{"compound": "InP", "system": "(Va_P–H_i) defect complex, spin-1/2 center with charge +1, near-Cs symmetry", "method": "DD-PBE0 on HSE06 geometries", "remark": "this charge is never the stable one", "net spin on all the H atoms [electrons]": 0.09, "net spin on all the In atoms [electrons]": 0.56, "net spin on all the P atoms [electrons]": 0.34}
{"compound": "hafnon (HfSiO4)", "system": "(Al_Si–P_Si) defect complex, charge +1, spin 1/2, about Cs symmetry, nucleus: Hf with 8 O at 2.10 to 2.33 Å, 2.33 Å from the atom with the most spin", "method": "r2SCAN on HSE06 geometries", "remark": "the isotropic part lacks core polarization", "isotropic ¹⁷⁷Hf hyperfine coupling a [MHz]": -9.98, "axial ¹⁷⁷Hf hyperfine coupling b (A∥ = a + 2b) [MHz]": -0.53}
{"compound": "zircon (ZrSiO4)", "system": "Nb_Zr center", "method": "HSE06", "remark": "the carriers may be the host's own; a charge may not be stable; this method missed its lab check", "lowest stable charge [e]": -1}
{"compound": "Ru", "space_group": "P63/mmc", "system": "cleavage through a sheet of Ta on Ru sites in the (0001) plane, 5.26 Ta per nm² or 1 per 3 primitive cells of the plane, neutral cell, cut between atomic planes 2.13 Å apart", "method": "PBEsol on rescaled r2SCAN geometries", "remark": "not checked against measurements", "relaxed work of separation (both faces together) [J/m²]": 5.81}
{"compound": "amorphous oxide with a metal composition of In:Ga:Zn = 2:3:1", "system": "O atom (bonded to 2 In and 2 Ga; 3.38 Å from the defect) at interstitial H (charge +1; as a hydroxyl; nearest metals Ga at 2.6 Å, Ga at 2.6 Å, In at 2.7 Å, Zn at 2.8 Å and Ga at 2.8 Å)", "method": "LAK on r2SCAN geometries", "remark": "such values missed their lab check; a learned potential made the glass; includes a lasting rearrangement of the glass", "quadrupole coupling C_Q of ¹⁷O [MHz]": -3.69}
{"compound": "amorphous oxide with a metal composition of In:Ga:Zn = 2:1:3", "system": "Ga atom (bonded to 4 O at 1.82 to 1.87 Å), quenched sample no. 3, free of defects", "method": "r2SCAN", "remark": "such values missed their lab check; a learned potential made the glass", "quadrupole coupling C_Q of ⁷¹Ga [MHz]": -14.0, "field-gradient asymmetry η": 0.69}
{"compound": "(111) facet of In2O3 in the bixbyite structure, hydroxylated to 3.4 bridging OH per nm²", "system": "surface In atom (bonded to 5 O, and to O of the adsorbate; 1.2 Å below the adsorbate-free surface's top heavy atom; In-O 2.09 to 2.48 Å, In-adsorbate O 2.12 Å) beside intact adsorbed HCOOH, coverage = 0.56/nm2", "method": "r2SCAN ΔSCF on r2SCAN+rVV10 geometries", "remark": "at best metastable, as a reacted form is lower", "core-level In 3d5/2 binding-energy shift (relative to the substrate's own line) [eV]": 0.53, "initial-state part of the In 3d5/2 shift (relative to the substrate's own line) [eV]": 0.36, "final-state (screening) part of the In 3d5/2 shift (relative to the substrate's own line) [eV]": 0.17}
{"compound": "bare In0.5Ga0.5As(110)", "system": "surface As atom (bonded to Ga and As, and to Cl of the adsorbate; 0.1 Å above the adsorbate-free surface's top heavy atom) beside reacted ClF3 (split into Cl (on As and In), F (on Ga), F (on In) and F (on Ga and In)), coverage 0.69 per nm²", "method": "HSE06 ΔSCF on r2SCAN+rVV10 geometries", "remark": "its lab check passed, but had no case like this; the alloy is an ordered stand-in; its calibration, in a metal, may not carry over; other products may be lower; less sure, as electrons probably drifted into a level that the hole pulls down", "core-level As 3d5/2 binding energy (from the vacuum level of the adsorbate-free surface, calibrated to one measured line) [eV]": 47.10}
{"compound": "rearranged form of amorphous Al2O3 with OH, after adsorbing 1.8 HCl per nm²", "system": "reaction HCl(g) → HCl(surface, split or whole), 1.11 nm² cell", "method": "RPBE//r2SCAN+rVV10", "remark": "not checked against measurements; a rebuilt layer, which a real surface needn't reach; one patch of a glass that a learned potential made", "mean reaction energy (from 0.9 per nm² up to this coverage) [eV]": -0.47}
{"compound": "conversion of one adsorbed N2H4 to 2 adsorbed NH2 species on the molybdenum (110) surface precovered by (CH3)3CN at an areal density of 2.9 per nm²", "system": "surface cell area 1.75 nm²", "method": "RPBE//rev-vdW-DF2", "remark": "the clean surface's cell may differ in width", "energy of the transition state less that on the clean surface, both relative to the gas [eV]": 1.07}
{"compound": "amorphous oxide of Ga and Zn in the atomic ratio 2:1", "system": "O atom (neighbours Ga at 1.84 Å (which has 4 O), Ga at 1.88 Å (3 O), Zn at 1.94 Å (4 O); 2.94 Å from the defect) at an O vacancy (charge 0; the missing O was bonded to 3 Ga; nearest metals Ga at 1.4 Å, Ga at 1.9 Å, Ga at 2.7 Å, Zn at 3.2 Å and Ga at 3.5 Å), 1 eV broadening, energies calibrated against the measured ZnO peak", "method": "r2SCAN with half a core hole", "remark": "not checked against measurements; a learned potential made the glass", "peak cross-section of the O K-edge absorption (1st of 3 peaks) [Mb]": 0.59, "peak cross-section of the O K-edge absorption (2nd of 3 peaks) [Mb]": 1.22, "peak cross-section of the O K-edge absorption (3rd of 3 peaks) [Mb]": 1.25}
{"compound": "zinc-blende ZnS", "space_group": "No. 216", "system": "Li_i center, μi = μi(pure element) for every species", "method": "HSE06", "remark": "a lower state may be missing; not checked against measurements", "formation energy with Fermi level in mid gap [eV]": -0.76, "most stable charge with Fermi level in mid gap [e]": 1, "formation energy with Fermi level at valence band top (charge +1) [eV]": -2.44}